Computed values

Calculations on Si replacing F in rutile magnesium fluoride with DFT-r2SCAN yield a shortest Si–Mg bond length, q = -1 of 2.35 Å, a displacement of Si from the lattice site in charge state -1 of 0.68 Å, a shortest Si–Mg bond length, q = -2 of 2.39 Å, a displacement of Si from the lattice site in charge state -2 of 1.25 Å, a shortest Si–Mg bond length, q = -3 of 2.39 Å and a displacement of Si from the lattice site in charge state -3 of 1.35 Å.